HfPdNiGa in F-43m, No. 216, at the lattice parameters of TiPdNiGa | DFT-HSE06 | density of states within about 0.2 eV of the Fermi level: 0.430 states/eV per atom | largest spin moment on one atom: 0.000 μB
Ru3Ni2Cu in P4mm, -2.25% biaxial strain in the (001) plane | DFT (LDA) | density of states within about 0.2 eV of the Fermi level: 1.216 states/eV per atom
VMo3 in Fm-3m, No. 225, at 5 GPa | DFT-HSE06 | density of states within about 0.2 eV of the Fermi level: 0.398 states/eV per atom | mean Fermi velocity: 7.948 10⁵ m/s
In5PSb4 in Cmmm, No. 65, at 3 GPa | DFT (LDA) | density of states within about 0.2 eV of the Fermi level: 0.472 states/eV per atom
Ag2PdSn in P21/m, No. 11, [010], [100] shear strain component = +4.5% | LAK | density of states within about 0.2 eV of the Fermi level: 0.316 states/eV per atom
SbS in P63/mmc, No. 194 | DFT (LDA) | density of states within about 0.2 eV of the Fermi level: 0.405 states/eV per atom | mean Fermi velocity: 9.441 10⁵ m/s
TaIr in Pnma | DFT-PBEsol | density of states within about 0.2 eV of the Fermi level: 0.550 states/eV per atom | shear modulus (Hill average): 97.40 GPa | Young's modulus (Hill average): 260.2 GPa | Poisson's ratio (Hill average): 0.336 | longitudinal speed of sound in a polycrystal: 4.495 km/s | transverse speed of sound in a polycrystal: 2.236 km/s
V2PdSi2 in P4/mbm | r²SCAN+rVV10 | density of states within about 0.2 eV of the Fermi level: 0.830 states/eV per atom
AgNi6Au in P4/mmm | DFT-r2SCAN | density of states within about 0.2 eV of the Fermi level: 1.121 states/eV per atom | spin polarisation near the Fermi level: -72.62 % | largest spin moment on one atom: 0.670 μB
YRhP in I41md, No. 109 | PBEsol+U+SOC | density of states within about 0.2 eV of the Fermi level: 0.491 states/eV per atom
Ti2MnPt2CoAl2 in P-4m2, No. 115 | DFT-r2SCAN | density of states within about 0.2 eV of the Fermi level: 0.220 states/eV per atom | spin polarisation near the Fermi level: 41.04 % | largest spin moment on one atom: 1.633 μB
VCo5Al2 in R-3m, No. 166 | DFT (LDA) (remark: doubtful: the run may have ended in a false, metastable or unconverged electronic or spin state) | density of states within about 0.2 eV of the Fermi level: 2.031 states/eV per atom | largest spin moment on one atom: 0.011 μB